{"compound": "BaPd3Ga4", "space_group": "P4/mmm", "system": "Au substituting for Pd (8-fold site), 8.33% Au", "method": "DFT (LDA)", "density of states within about 0.4 eV of the Fermi energy [states/eV per atom]": 0.450}
{"compound": "TiMo3S7Se", "space_group": "Pm", "system": "neutral S vacancy (site 3 of 7), 24-atom cell", "method": "r2SCAN+D3(BJ)", "density of states within about 0.4 eV of the Fermi energy [states/eV per atom]": 0.209}
{"compound": "La2Zn5Sn", "space_group": "P21/m", "system": "Ca incorporated on the La sublattice (15-fold site), 1 out of 8", "method": "r2SCAN+rVV10", "density of states within about 0.4 eV of the Fermi energy [states/eV per atom]": 0.435}
{"compound": "CaCu4As2", "space_group": "R-3m", "system": "Hg incorporated on the Cu sublattice (next to 4 As and 6 Cu), 1 out of 16", "method": "DFT-r2SCAN", "density of states within about 0.4 eV of the Fermi energy [states/eV per atom]": 0.178}
{"compound": "Hf3TiSe4Te4", "space_group": "P3m1", "system": "P substituting for Se (site 3 of 4), 1 in 12", "method": "rVV10", "density of states within about 0.4 eV of the Fermi energy [states/eV per atom]": 0.342}
{"compound": "AuGa", "space_group": "Pnma", "system": "Si substituting for Ga, 12.5% Si", "method": "DFT-r2SCAN", "density of states within about 0.4 eV of the Fermi energy [states/eV per atom]": 0.250}
{"compound": "CoNi", "space_group": "Pmmn", "system": "neutral Co vacancy (next to 4 Co and 8 Ni), 24-atom cell", "method": "DFT-r2SCAN", "density of states within about 0.4 eV of the Fermi energy [states/eV per atom]": 0.890, "spin polarisation of the electronic states near the Fermi level [%]": -69.43, "net spin magnetization integrated over the cell [μB]": 28.36, "largest single-site spin moment (m_max) [μB]": 1.956}
{"compound": "Pd4Ag3Te", "space_group": "I4/mmm", "system": "neutral Ag-on-Te antisite, 32-atom simulation cell", "method": "DFT-PBEsol", "density of states within about 0.4 eV of the Fermi energy [states/eV per atom]": 0.382}
{"compound": "LaCu7O12", "space_group": "Im-3", "system": "Cd substituting for Cu (6-fold site), 1 in 14", "method": "r2SCAN+rVV10+SOC", "density of states within about 0.4 eV of the Fermi energy [states/eV per atom]": 0.354}
{"compound": "Fe6Co4PdNi", "space_group": "P4mm", "method": "DFT-PBEsol", "density of states within about 0.4 eV of the Fermi energy [states/eV per atom]": 0.926, "spin polarisation of the electronic states near the Fermi level [%]": -64.29, "largest single-site spin moment (m_max) [μB]": 2.855}
{"compound": "TlMnVBr6", "space_group": "P312", "system": "neutral V interstitial, 27-atom cell", "method": "DFT-HSE06", "density of states within about 0.4 eV of the Fermi energy [states/eV per atom]": 0.118, "spin polarisation of the electronic states near the Fermi level [%]": 100, "net spin magnetization integrated over the cell [μB]": 26, "largest single-site spin moment (m_max) [μB]": 4.640}
{"compound": "BaCaZn2Sn2", "space_group": "P-3m1", "system": "neutral Ba vacancy defect, 24-atom simulation cell", "method": "HSE12s", "remark": "doubtful", "density of states within about 0.4 eV of the Fermi energy [states/eV per atom]": 0.352}